| Formula | Symmetry | Functional | Formation energy [eV per atom] |
|---|---|---|---|
| CoPdS2 | No. 187 | PBEsol | -0.3 |
| ScRuCuSn | No. 216 | PBEsol | -0.4 |